formula & symmetry & system & functional & remark & result \\
\hline
amorphous SiO2 with one OH group to six Si (modelled as Si36O75H6) & - & reaction Si-OH + H2O → Si-OH + H2O of one molecule with one Si-OH bond, at one 1.61 Å bond picked for a low transition state, with the attacked Si bonded to 4 O, and the leaving O to 1 H and 1 Si at an angle of 120° to the bond & transition-state theory on r²SCAN+rVV10 & not checked against measurements; the glass is a bond-switching model; no tunnelling or back reaction & log10 of the prefactor in s⁻¹ (including the zero-point term, 25 °C) 13.6; log10 of the rate constant in s⁻¹ (once the molecule is beside the bond, 400 °C) 1.9; log10 of the rate per bond in s⁻¹ (in equilibrium with the gas at 1 bar, 400 °C) -0.1; log10 of the prefactor in s⁻¹ (including the zero-point term, 400 °C) 12.8; log10 of the rate constant in s⁻¹ (once the molecule is beside the bond, 900 °C) 6.3; log10 of the rate per bond in s⁻¹ (in equilibrium with the gas at 1 bar, 900 °C) 2.0 \\
OH-terminated amorphous Al$_2$O$_3$ (7.2 OH nm⁻²) & - & Mo(CO)6 adsorbed on a full inhibitor layer of butylphosphonic acid (bound by BuPO3H2 + OH* → PC4H10O3* + H2O; 5.4 per nm²), 1.11 nm² cell, gas at 10 Pa & transition-state theory on rev-vdW-DF2//r²SCAN+rVV10 & not checked against measurements; one patch of a glass that a learned potential made; the reference layer relaxed to a lower form; the slab has a lower form; with estimated vibrations & log10 of the equilibrium fractional coverage by the intact molecule, ignoring reactions (250 °C) -9.5 \\
[1$\bar{1}$00](11$\bar{2}$6) STGB of hcp Re & - & - & DFT-r2SCAN & this method missed its lab check & grain boundary energy 1.586 J/m²; excess volume per area 0.16 Å \\
Si(001)-2x1:H & - & reaction H* + H* → H2(g) (recombinative desorption; both atoms leave one Si atom) with both atoms from the first of two neighbouring top atoms that aren't dimerised (SiH-H and SiH-H), 2.36 nm² cell & RPBE//r²SCAN+rVV10 & not checked against measurements & reaction energy (to the separated products) 1.34 eV; reaction energy (to the adsorbed products, before desorption) 1.76 eV \\
α-quartz SiO2 & P3221 & Au on Si's site, charge +1, spin 1, about C1 symmetry, nucleus: O with 2 Si at 1.59 to 1.63 Å, 4.06 Å from the atom with the most spin & r²SCAN on HSE06 geometries & in a test radical the isotropic part was over 25% off the all-electron value & isotropic ¹⁷O hyperfine coupling a -3.58 MHz; axial ¹⁷O hyperfine coupling b (A∥ = a + 2b) -5.80 MHz \\
cyclo[CCHCH(O)CHCHCH]* + O* → cyclo[CCCH(O)CHCHCH]* + OH* on Mo(321) & - & - & RPBE//rev-vdW-DF2 & - & activation barrier from the separately adsorbed reactants 1.21 eV \\
gas-phase reaction HfCl3(NEtMe) → HfCl3(NHMe) + C2H4 & - & - & ωB97M-V//PBE0-D3(BJ) & not checked against measurements & reaction enthalpy at 298 K 85.4 kJ/mol; Gibbs energy of reaction at 298 K and 1 bar 36 kJ/mol; Gibbs energy of reaction at 500 K and 1 bar 1 kJ/mol; Gibbs energy of reaction at 700 K and 1 bar -33 kJ/mol \\
GaAs & - & As vacancy defect, charge +3 & DFT-r2SCAN & such values missed their lab check, which had only other elements; one k-point can split like atoms by about 0.3 eV & initial-state Ga 2p binding-energy shift from the perfect crystal (mean over 4 atoms 3.0 Å from the defect's centre) 1.27 eV \\
adsorbed CH$_3$CH(CH)OH on Rh(111) & - & - & rev-vdW-DF2 & some starts fell apart, so it may be short-lived & net Bader charge on the adsorbate -0.18 e; work function change on adsorption (one adsorbate per 1.01 nm²) -0.79 eV; highest harmonic wavenumber of the adsorbate 3474 cm-1 \\
O-covered RuAl(110) at a coverage of 12.0 O atoms/nm², starting from the clean surface & - & reaction H2O(g) → O(surface) + H2(g), 1.00 nm² cell & rev-vdW-DF2//r²SCAN+rVV10 & r2SCAN+rVV10 missed its lab check; a rebuilt layer, which a real surface needn't reach; r2SCAN+rVV10's magnetism here may be an artefact; this coverage is unstable against its neighbours, or a lower structure was missed & mean reaction energy (from zero up to this coverage) -1.14 eV \\
reaction RhH(PF3)4(g) + SiH3CH3(g) → RhSi(s) + 4 PF3(g) + 3/2 H2(g) + CH4(g) & - & - & RPBE//rev-vdW-DF2 & this method missed its lab check, putting depositions too far uphill & electronic reaction energy -0.37 eV; reaction free energy with each gas at 1 bar (200 °C) -3.60 eV; reaction free energy with each gas at 1 bar (300 °C) -4.21 eV; reaction free energy with each gas at 1 bar (400 °C) -4.82 eV \\
gas-phase ion-pair dissociation e⁻ + SOBr → SBr⁺ + O⁻ + e⁻ & - & - & PBE0-D3(BJ)//ωB97X-D3(BJ) & not checked against measurements & thermochemical threshold energy at 0 K 12.63 eV \\